First-principles data

We ran ωB97M-V with measured sublimation enthalpies and rev-vdW-DF2's formation energy of the solid on the reaction [RuF5]2(g) + 11/2 SiH3N(CH3)2(g) → Ru2Si3(s) + 5/2 SiF4(g) + 11/2 CH3NCH2(g) + 11 H2(g) (remark: this method missed its lab check) and found that its reaction enthalpy at 298 K is -18.73 eV.